Simulation summary

We ran r2SCAN on the (100) surface of InMnF3 [Ama2] (8.1 Å film) (remark: not the ground state) and found that its VBM depth below vacuum is 5.36 eV. When the (100) surface of Cl4 Sr1 [P-1] (5.1 Å film) is calculated with PBEsol, the VBM depth below vacuum is 7.57 eV. We ran HISS on the (010) surface of Cs1 In1 P2 Zn1 [C2/m] (8.3 Å film) and found that its VBM depth below vacuum is 4.22 eV. When the (010) surface of Pb5SnTe6 [C2/m] (20.4 Å film) is calculated with r2SCAN, the VBM depth below vacuum is 4.56 eV.